First-principles data

Q: What does r2SCAN give for Ba2ScIrO6 in Fm-3m?
A: The average Ba Bader charge is 1.58 e, the average Sc Bader charge is 2.07 e, the average Ir Bader charge is 2.02 e and the average O Bader charge is -1.21 e.

Q: What does r²SCAN+rVV10 give for Fr2AuI5 in I4mm?
A: The average Fr Bader charge is 0.83 e, the average Au Bader charge is 0.11 e and the average I Bader charge is -0.35 e.

Q: What does r2SCAN give for E-type Ho2Si2O7 in Pnma?
A: The average Ho Bader charge is 2.29 e, the average Si Bader charge is 3.31 e and the average O Bader charge is -1.60 e.

Task: estimate the r2SCAN result for Zr12In3Bi in Pmmm.
Answer: average Zr Bader charge 0.53 e, average In Bader charge -1.58 e and average Bi Bader charge -1.55 e

Task: estimate the r2SCAN result for Pd9InAl2 in P4/mmm.
Answer: average Pd Bader charge -0.48 e, average In Bader charge 0.84 e and average Al Bader charge 1.76 e

Task: estimate the r²SCAN+U result for MnNb3O8 in Cm.
Answer: average Mn Bader charge 1.58 e, average Nb Bader charge 2.75 e and average O Bader charge -1.23 e

Q: What does r2SCAN give for KVO2(IO3)2 in P2_1/c?
A: The average K Bader charge is 0.91 e, the average V Bader charge is 2.26 e, the average I Bader charge is 2.70 e and the average O Bader charge is -1.07 e.

Task: estimate the r²SCAN+rVV10 result for MnFeTe4 in P2/m.
Answer: average Mn Bader charge 0.85 e, average Fe Bader charge 0.56 e and average Te Bader charge -0.35 e

Q: What does r2SCAN give for La2Pd4ZnSn3 in P-4m2?
A: The average La Bader charge is 1.61 e, the average Pd Bader charge is -0.92 e, the average Zn Bader charge is 0.18 e and the average Sn Bader charge is 0.10 e.

Task: estimate the r2SCAN result for Ho5YN6 in C2/m.
Answer: average Ho Bader charge 1.90 e, average Y Bader charge 1.97 e and average N Bader charge -1.91 e

Q: What does r2SCAN give for TiVSi in Pnma?
A: The average Ti Bader charge is 1.26 e, the average V Bader charge is 0.49 e and the average Si Bader charge is -1.75 e.

Q: What does r2SCAN give for ScMn6As4 in P-6m2?
A: The average Sc Bader charge is 1.60 e, the average Mn Bader charge is 0.65 e and the average As Bader charge is -1.38 e.